Computed values

Q: What does LAK on r2SCAN geometries give for an O atom (bonded to 2 In and 1 Ga; 3.06 Å from the defect) at interstitial H (charge -1; as a hydroxyl; nearest metals Zn at 2.4 Å, Zn at 2.6 Å, In at 2.8 Å, In at 2.8 Å and In at 2.9 Å) in amorphous form of InGaZnO4 (remark: such values missed their lab check; a learned potential made the glass; it may ionize in a larger cell; metals trap two of the electrons, and in HSE06 such forms are almost never as stable as charge +1)?
A: The ¹⁷O quadrupole coupling C_Q (eQV_zz/h) is 4.60 MHz.